Relaxed structures from a DFT study of a P vacancy near the interface of Al2O3 on In-terminated InP(001)

They can include metastable forms and reference structures, such as a clean host or a free molecule. Learned potentials proposed many of the starting structures, and made any amorphous part.

A periodic cell (Al116H4In112O196P95, charge +1), relaxed in HSE06:
523
Lattice="11.8136 11.8136 0 -11.8136 11.8136 0 0.3338 0.4991 31.6408" pbc="T T T"
In -5.422 5.544 0.029
O -4.252 10.595 0.045
H 4.25 13.375 0.028
O 7.342 10.582 0.144
In -2.614 15.188 0.143
In -5.41 17.409 0.08
In -0.241 6.205 0.19
In -2.829 3.028 0.29
In 2.691 3.269 0.253
In 0.243 11.715 0.262
In 5.743 12.005 0.28
In -5.77 11.934 0.398
In 2.742 14.644 0.365
In -0.47 17.25 0.557
In -3.076 9.04 0.68
In 8.757 9.257 0.822
In 2.783 20.847 0.92
In 2.94 9.12 1.006
P 4.438 16.325 1.469
P 4.494 4.659 1.597
P -4.289 13.66 1.612
P 7.395 13.452 1.679
P 1.477 1.644 1.8
P -1.504 4.62 1.752
P -4.585 7.328 1.759
P 1.406 7.385 1.827
P 10.584 10.647 1.767
P -4.254 19.066 1.785
P 1.234 19.083 1.763
P -1.399 10.545 1.858
P -7.345 10.589 1.945
P 1.316 13.35 1.965
P 4.578 10.583 2.09
O -1.154 16.584 2.545
In 5.898 14.945 3.125
In -5.872 14.992 3.136
In 3.002 17.795 3.121
In -0.001 3.135 3.215
In 3.068 6.031 3.234
In 8.945 12.018 3.182
In -2.921 12.088 3.165
In -3.002 6.026 3.264
In 6.069 8.872 3.293
In -5.907 8.954 3.282
In -0.009 8.995 3.298
In -8.862 12.076 3.344
In 0.016 20.822 3.276
In 2.925 11.999 3.43
In -0.043 15.008 3.42
In -2.71 17.745 3.398
P -4.37 10.509 4.637
P -1.465 1.681 4.727
P 1.539 4.576 4.688
P -1.493 7.502 4.727
P -10.298 10.494 4.74
P 7.508 10.48 4.682
P -7.292 13.528 4.711
P 4.503 13.497 4.738
P -4.38 16.365 4.733
P 7.34 16.365 4.719
P 4.386 19.309 4.694
P 4.481 7.522 4.751
P 1.481 10.437 4.81
P -1.511 13.47 4.794
P 1.606 16.397 4.758
P -1.398 19.383 4.818
In 5.984 11.956 6.15
In 0.024 0.186 6.181
In -2.955 3.122 6.202
In 3.012 3.14 6.2
In -5.901 6.069 6.185
In 0.052 6.057 6.17
In 5.986 6.062 6.207
In -8.831 9.021 6.207
In -2.929 9.047 6.171
In 3.013 9.008 6.24
In 8.924 9.056 6.247
In -5.848 11.972 6.151
In 0.011 11.976 6.219
In 0.118 17.89 6.224
In -2.955 14.925 6.28
In 3.041 14.928 6.252
P -4.414 7.57 7.644
P 1.523 1.656 7.659
P -1.445 4.6 7.655
P 4.485 4.609 7.683
P 1.512 7.534 7.68
P 7.433 7.568 7.689
P -7.335 10.514 7.651
P -1.463 10.499 7.684
P 4.495 10.516 7.67
P 10.394 10.536 7.703
P -4.419 13.428 7.715
P 7.418 13.439 7.684
P 1.517 13.456 7.679
P -1.417 16.424 7.677
P 4.481 16.428 7.716
P 1.538 19.383 7.724
In 0.04 3.133 9.137
In -2.91 6.105 9.115
In -5.869 9.044 9.143
In 0.033 9.03 9.139
In -8.814 11.994 9.134
In 3.004 11.988 9.146
In -2.883 17.914 9.15
In 3.005 6.08 9.151
In 5.953 9.043 9.162
In -2.911 11.978 9.176
In 8.912 12 9.172
In -5.87 14.948 9.167
In 0.049 14.943 9.157
In 5.966 14.945 9.16
In 3.013 17.902 9.181
In 0.044 20.865 9.171
P 1.5 4.632 10.62
P 4.483 7.549 10.634
P -1.434 7.557 10.627
P -4.394 10.506 10.64
P 1.496 10.526 10.614
P 7.432 10.518 10.64
P -7.355 13.479 10.63
P -1.423 13.465 10.639
P 4.467 13.484 10.625
P 10.395 13.478 10.642
P -4.373 16.445 10.618
P 1.503 16.45 10.636
P 7.443 16.451 10.616
P -1.421 19.382 10.65
P 4.496 19.372 10.646
P 1.51 22.357 10.633
In 2.979 3.163 12.077
In 0.042 6.101 12.128
In 5.987 6.104 12.126
In -2.91 9.029 12.1
In 2.962 9.023 12.05
In 8.903 9.037 12.11
In -5.839 12.033 12.091
In 0.044 11.995 12.138
In 5.977 12.038 12.09
In 11.858 12.005 12.144
In -2.883 14.984 12.082
In 2.988 14.976 12.08
In 8.932 14.995 12.083
In 0.051 17.918 12.146
In 5.991 17.918 12.132
In 2.971 20.841 12.061
P -7.352 10.511 13.477
P 4.452 10.515 13.465
P 1.498 1.741 13.585
P -1.421 4.618 13.621
P 4.478 4.615 13.564
P -4.322 7.55 13.638
P 1.506 7.604 13.61
P 7.483 7.553 13.636
P -1.473 10.513 13.598
P 10.343 10.52 13.604
P -4.359 13.539 13.555
P 7.451 13.55 13.554
P 1.496 13.552 13.578
P -1.422 16.427 13.618
P 4.478 16.431 13.57
P 1.516 19.422 13.623
In -8.782 12.029 14.908
In 3.027 12.03 14.906
In 3.002 6.088 15.02
In -5.825 9.139 14.959
In 5.975 9.144 14.951
In -2.904 12.068 15.048
In 8.904 12.076 15.043
In 3.006 17.9 15.035
In 0.026 3.169 15.149
In -0.047 9.012 15.102
In -5.87 14.961 15.052
In 0.028 14.982 15.149
In 5.941 14.966 15.059
In -0.043 20.831 15.105
In -2.861 6.049 15.16
In -2.862 17.863 15.154
P 4.587 7.568 16.427
P 1.394 10.728 16.374
P -7.169 13.26 16.444
P 4.605 19.374 16.435
P 1.401 22.541 16.378
P -4.54 10.742 16.465
P 7.256 10.755 16.452
P 4.624 13.276 16.451
P 1.563 4.672 16.571
P -1.419 13.444 16.628
P 10.391 13.444 16.624
P -4.395 16.374 16.623
P 7.412 16.382 16.631
P 1.552 16.492 16.581
P -1.328 7.434 16.727
P -1.332 19.254 16.722
In 2.943 9.095 17.442
In 2.959 20.907 17.432
In -3.009 9.095 17.547
In 8.794 9.106 17.518
In -8.768 14.726 17.638
In 3.029 14.739 17.662
In 6.31 6.427 17.939
In -5.5 6.427 17.973
In -2.988 14.777 18.136
In 8.823 14.783 18.126
In 0.307 0.45 18.16
In 0.312 12.263 18.165
In 0.463 6.148 18.414
O 1.468 7.936 18.374
In 6.022 12.159 18.446
In 0.449 17.974 18.429
O 1.489 19.745 18.366
In -5.769 12.148 18.453
O -4.528 8.096 18.62
O 7.27 8.105 18.585
O 1.491 2.038 18.771
O 1.492 13.844 18.806
O -4.052 13.205 19.145
O 7.739 13.22 19.132
O -7.404 15.122 19.148
O 4.389 15.139 19.178
H -2.213 4.016 19.26
O -9.121 10.12 19.295
O 2.662 10.128 19.299
O 8.611 10.22 19.342
H -2.216 15.832 19.266
O -3.197 10.213 19.367
O 3.352 5.986 19.66
O 3.371 17.824 19.693
Al 1.312 20.806 19.739
Al 1.28 8.99 19.751
O -6.182 10.252 19.82
O 5.612 10.254 19.806
O -7.502 12.487 19.754
O 4.297 12.498 19.761
O 0.673 4.617 19.9
Al -4.687 9.29 19.931
Al 7.113 9.293 19.897
O 0.67 16.417 19.901
O -5.774 17.63 19.945
Al 4.564 4.814 19.985
O -0.419 9.354 20.023
Al 4.565 16.639 20.018
O 6.047 17.634 19.984
O -0.386 21.169 19.997
O -0.311 11.796 20.081
O 11.494 11.801 20.075
Al 1.096 2.934 20.224
Al 10.083 10.647 20.307
Al -1.741 10.655 20.338
Al -7.847 10.839 20.315
Al 3.945 10.848 20.31
Al 1.09 14.744 20.256
O -0.123 18.763 20.619
O -0.118 6.967 20.653
Al -7.457 14.042 20.732
Al 4.332 14.056 20.749
Al 7.929 13.249 20.934
O -0.431 2.479 20.988
Al -3.868 13.233 20.956
O -0.432 14.291 21.041
Al 3.05 6.814 21.12
O 2.238 8.337 21.103
O -5.584 13.985 21.119
O 6.212 14.011 21.12
O 2.242 20.149 21.108
O 2.565 2.941 21.221
Al 3.061 18.633 21.161
O -2.312 12.266 21.338
O 9.489 12.268 21.322
O 2.554 14.775 21.264
Al 0.414 5.513 21.387
O -4.685 8.242 21.411
O 7.128 8.222 21.369
Al 0.417 17.322 21.382
Al -5.646 6.725 21.545
Al 6.161 6.704 21.508
Al -0.886 8.349 21.523
Al -0.863 20.153 21.49
O -2.283 9.567 21.648
O -7.08 15.826 21.573
O 4.72 15.847 21.613
O -2.268 21.335 21.58
O -3.303 14.88 21.694
O 8.499 14.888 21.674
Al -0.472 12.602 21.768
Al 11.331 12.622 21.775
O -8.663 10.664 21.982
O 3.13 10.68 21.977
Al -1.588 3.267 22.107
O 2.084 5.663 22.131
O 4.505 6.923 22.116
O 7.268 11.983 22.124
Al -5.145 15.483 22.1
Al 6.658 15.506 22.112
O 2.07 17.481 22.136
O -4.525 11.971 22.159
Al -1.585 15.088 22.161
O 4.514 18.768 22.169
O -7.565 12.996 22.338
O 4.236 13.005 22.338
O -0.919 4.894 22.393
O -0.901 16.721 22.411
O -10.619 12.723 22.536
O -4.903 17.254 22.522
Al 3.03 4.077 22.581
Al 2.12 9.282 22.614
O 1.183 12.75 22.556
Al 3.023 15.926 22.625
O 6.9 17.267 22.557
Al -3.371 20.37 22.641
Al 2.124 21.092 22.618
O -2.006 7.396 22.658
Al -3.389 8.585 22.72
O 0.306 9.068 22.695
O -1.964 19.207 22.671
O 0.312 20.876 22.672
Al -5.887 12.903 22.8
Al 5.919 12.925 22.771
Al -2.887 11.521 23.03
Al 8.902 11.547 22.989
Al -8.996 12.16 22.98
Al 2.803 12.176 22.984
O -0.996 11.484 23.205
O 10.791 11.47 23.198
O -0.896 2.301 23.424
O -0.895 14.191 23.52
Al -1.584 6.024 23.642
O -5.331 14.504 23.559
O 6.476 14.514 23.561
Al -1.551 17.839 23.674
O 1.555 3.737 23.75
O 4.106 4.774 23.839
O 2.848 8.13 23.777
O 8.479 9.986 23.81
O 1.575 15.579 23.831
O 2.823 19.943 23.805
Al 0.979 2.049 23.937
Al 3.738 6.57 23.906
O -3.32 9.987 23.909
O 4.09 16.654 23.885
O 7.57 7.698 24.029
Al -0.077 10.245 23.982
Al 0.958 13.892 23.965
Al 3.785 18.448 23.974
Al -0.083 22.046 23.95
O -4.271 7.714 24.074
Al -4.523 5.995 24.232
O 1.751 10.362 24.229
O -3.013 12.921 24.196
O 8.761 12.93 24.17
Al -4.515 17.786 24.195
O 1.736 22.18 24.218
O -2.891 5.18 24.45
O 6.082 12.271 24.527
O -9.079 13.092 24.519
O 2.727 13.116 24.517
O -2.873 16.984 24.453
O -0.131 6.383 24.595
O -5.707 12.274 24.572
O -0.13 18.171 24.7
Al -4.522 13.571 24.787
Al 7.259 13.572 24.793
Al 1.124 5.106 24.857
O 5.199 6.82 24.871
Al 1.162 16.921 24.973
O 5.187 18.675 25.012
Al 10.232 13.477 25.084
Al 2.349 8.998 25.236
Al 8.174 8.965 25.225
Al -1.578 13.505 25.161
Al 2.355 20.85 25.253
O 0.193 1.462 25.403
O 2.566 5.949 25.361
Al -3.686 8.965 25.355
O -0.842 9.589 25.426
O 0.204 13.274 25.443
Al -6.826 16.555 25.381
O -5.057 16.644 25.426
Al 4.963 16.614 25.442
O 6.745 16.644 25.445
O -0.857 21.376 25.385
O 2.589 17.779 25.51
O 6.303 9.591 25.647
O -5.497 9.606 25.698
O -2.398 7.585 25.804
O -2.388 19.385 25.789
Al -3.358 4.118 25.914
Al -0.471 7.794 25.895
Al -3.338 15.956 25.947
Al -0.452 19.603 25.941
O -1.673 3.323 25.954
Al 5.319 8.166 25.993
Al -5.809 11.31 26.047
Al 5.948 11.3 25.973
Al -8.193 13.335 26.04
Al 3.613 13.374 26.02
O -7.297 14.933 26.11
O 4.531 14.948 26.137
O -1.637 15.178 26.088
Al -6.465 8.207 26.185
O -4.037 14.328 26.243
O 3.695 8.82 26.34
O 7.736 14.302 26.276
O 1.226 8.353 26.392
O -8.131 8.895 26.365
O 1.23 20.161 26.396
O 0.969 4.331 26.456
O 9.68 12.274 26.488
O -2.1 12.311 26.555
O 0.983 16.175 26.58
O -7.297 11.949 26.727
O 4.484 11.959 26.685
O 8.576 9.743 26.829
Al 10.281 10.552 26.825
Al -1.538 10.535 26.913
Al 0.686 1.054 27.007
O 4.451 5.465 27.049
O -3.199 9.719 26.96
Al 0.704 12.86 27.033
Al 2.578 5.15 27.105
O 4.495 17.272 27.143
Al -0.478 3.631 27.242
O -0.685 6.542 27.203
O 0.231 23.043 27.186
Al -2.444 6.601 27.263
O -5.192 7.541 27.344
O 6.475 7.532 27.252
O 0.238 11.234 27.269
O 6.824 12.051 27.338
O -9.49 13.357 27.287
O 2.337 13.393 27.292
Al 2.558 17.022 27.266
Al -2.468 18.453 27.267
O -4.947 12.11 27.414
Al -0.442 15.477 27.377
O -0.72 18.477 27.395
O -3.113 4.992 27.471
O -3.193 16.901 27.485
Al 8.346 12.985 27.577
Al -3.433 13.089 27.631
Al 2.614 8.186 27.775
Al 2.588 20.018 27.773
Al -7.069 15.566 27.859
Al 4.801 15.575 27.886
O -0.378 2.033 28.043
Al 7.616 8.752 27.954
O 1.99 6.503 28.108
O -0.268 13.864 28.157
O 3.011 3.888 28.35
Al 5.485 6.387 28.333
Al -3.976 8.792 28.343
Al 5.618 18.184 28.325
O 1.891 18.38 28.287
O -0.96 21.244 28.291
O -0.918 9.383 28.391
O 3.072 15.717 28.42
Al 0.338 6.15 28.55
Al -6.492 12.348 28.515
Al 5.323 12.339 28.468
O 4.254 19.569 28.453
O 4.24 7.795 28.558
O -7.003 14.017 28.602
O 4.86 14.022 28.648
O 6.243 16.441 28.616
O -5.687 16.489 28.596
O -3.02 19.421 28.609
O -2.865 7.399 28.724
O 8.73 14.379 28.75
O -3.229 14.511 28.732
Al 0.37 22.293 28.745
O -0.169 4.469 28.82
Al 0.427 10.396 28.778
Al 0.232 18.088 28.823
O 1.96 21.442 28.83
O 2.03 9.602 28.869
Al -8.816 13.842 28.92
Al 3.054 13.831 28.895
Al -3.989 16.049 28.926
Al 7.953 15.97 28.927
O -5.374 9.721 29.018
O 9.013 11.953 29.044
O -0.125 16.333 28.976
O -2.726 12.089 29.093
O 6.705 9.598 29.169
O 3.646 12.024 29.246
O -8.172 12.037 29.299
Al 10.37 13.125 29.365
Al -1.251 13 29.456
Al -1.714 20.216 29.509
Al -1.636 8.34 29.705
Al -6.567 8.604 29.654
Al 5.31 8.602 29.731
O -0.171 7.145 29.82
O -3.08 9.502 29.848
O 11.634 11.793 29.832
Al -8.809 10.588 29.94
Al -4.026 11.037 29.894
O -0.047 11.707 29.919
O 6.353 12.079 29.901
O -5.789 7.035 30.012
O 6.008 7.013 30.031
Al 3.035 10.605 29.982
Al 7.818 10.943 30.011
O -5.455 12.187 29.981
O 1.67 2.187 30.115
O -0.52 19.035 30.12
Al 0.475 3.491 30.175
O 1.967 14.129 30.265
Al 0.56 15.23 30.251
O 9.16 9.527 30.413
O -3.708 4.703 30.644
O -3.8 16.631 30.604
O -0.996 2.496 30.733
O -7.682 9.434 30.673
O 4.252 9.536 30.713
O -0.852 14.191 30.769
H -7.623 14.856 30.821
O 1.218 4.719 31.214
O -9.787 10.863 31.363
O 2.121 10.894 31.448
O 1.244 16.372 31.424
O -1.385 8.283 31.486
In -11.079 12.467 31.628
